TASK run on trigonal NbW3SSe7 in P3m1, trigonal, under 3 GPa finished: density of states within about 0.4 eV of the Fermi level = 0.201 states/eV per atom
vdW-DF-cx run on trigonal HfTi4Se5Te5 in P3m1, trigonal finished: density of states within about 0.4 eV of the Fermi level = 0.484 states/eV per atom
MS2 run on trigonal Sn9Si7 in P3m1, trigonal, -1.5% (0001) biaxial strain finished: density of states within about 0.4 eV of the Fermi level = 0.173 states/eV per atom
DFT (LDA) run on trigonal TaHf7N4 in P3m1, trigonal, in the TaNb7N4 lattice finished: density of states within about 0.4 eV of the Fermi level = 0.604 states/eV per atom
TM run on titanium aluminium carbide 312 MAX phase finished: density of states within about 0.4 eV of the Fermi level = 0.315 states/eV per atom
DFT-PBEsol run on tetragonal Mn14CrCo in P4/mmm, tetragonal, under 16 GPa finished: density of states within about 0.4 eV of the Fermi level = 1.348 states/eV per atom
HSE12s run on triclinic Sc2IrNi2Pt in P1, triclinic finished: density of states within about 0.4 eV of the Fermi level = 0.592 states/eV per atom
vdW-DF run on rhombohedral Sb6AlN3As4 in R3m, rhombohedral finished: density of states within about 0.4 eV of the Fermi level = 0.223 states/eV per atom
DFT-HSE06 run on GaAl5N5Sb in P3m1, +1.5% biaxial strain in the (0001) plane finished: density of states within about 0.4 eV of the Fermi level = 0.074 states/eV per atom
DFT-HSE06 run on rhombohedral Co3Cu2AgSb6 in R-3, rhombohedral, in the Co3AgPd2Sb6 lattice finished: density of states within about 0.4 eV of the Fermi level = 0.400 states/eV per atom
DFT-r2SCAN run on tetragonal MnCo2Ni9 in I4/mmm, tetragonal, ordered, space group I4/mmm, 67% unlike pairs finished: density of states within about 0.4 eV of the Fermi level = 0.877 states/eV per atom, spin polarisation near the Fermi level = -67.93 %, largest spin moment on one atom = 3.618 μB, energy relative to the P4/mmm order = -3.028 meV/atom
MS-PBEl run on tetragonal Ru4FeAl3 in P4/mmm, tetragonal, under uniaxial strain of -0.75% in the [001] direction finished: density of states within about 0.4 eV of the Fermi level = 0.568 states/eV per atom, largest spin moment on one atom = 2.333 μB
DFT (LDA) run on trigonal KPdAu3C6N6 in P312, trigonal (remark: doubtful: the average over energy may be far from the value at the Fermi level itself, and can even change the other way) finished: density of states within about 0.4 eV of the Fermi level = 0.330 states/eV per atom
rVV10 run on hexagonal InB2As3 in P63/m, hexagonal finished: density of states within about 0.4 eV of the Fermi level = 0.165 states/eV per atom
r²SCAN+D3(BJ) run on Hf3TiSe8 in R-3m, at 4.5 GPa finished: density of states within about 0.4 eV of the Fermi level = 0.130 states/eV per atom
WC run on MoGa2SbO8 in Cmmm (remark: not the ground state) finished: density of states within about 0.4 eV of the Fermi level = 0.082 states/eV per atom, spin polarisation near the Fermi level = 41.12 %, largest spin moment on one atom = 0.731 μB
DFT (LDA) run on monoclinic Pt3TiTeSe7 in Cm, monoclinic, +1.6% (001) biaxial strain finished: density of states within about 0.4 eV of the Fermi level = 0.256 states/eV per atom
DFT-r2SCAN run on FeCu3 in Cmcm finished: density of states within about 0.4 eV of the Fermi level = 0.614 states/eV per atom, largest spin moment on one atom = 3.105 μB
LDA (VWN) run on cubic CrZn12 in Im-3, cubic (remark: not the ground state) finished: density of states within about 0.4 eV of the Fermi level = 0.434 states/eV per atom, spin polarisation near the Fermi level = 0.23 %, largest spin moment on one atom = 2.255 μB
SG4 run on Bi8O8Te3S in P4/mmm finished: density of states within about 0.4 eV of the Fermi level = 0.043 states/eV per atom
BEEF-vdW run on orthorhombic Y8C2BiAs3 in Amm2, orthorhombic finished: density of states within about 0.4 eV of the Fermi level = 0.701 states/eV per atom
vdW-DF-C09 run on tetragonal HgFeC4N4S4 in I-4, tetragonal finished: density of states within about 0.4 eV of the Fermi level = 0.199 states/eV per atom, spin polarisation near the Fermi level = -100 %, largest spin moment on one atom = 3.467 μB
DFT-PBEsol run on EuHg in Pm-3m, started as Pnma (remark: doubtful) finished: density of states within about 0.4 eV of the Fermi level = 2.946 states/eV per atom
DFT-HSE06 run on cubic Cu3IrCd8 in Pm-3m, cubic, in the Cu3IrIn8 lattice finished: density of states within about 0.4 eV of the Fermi level = 0.352 states/eV per atom